Calculated properties

Calculations on ordered PtSi₁.₅Ge₀.₅ (Pm) with PBEsol yield a formation energy of -0.47 eV/atom.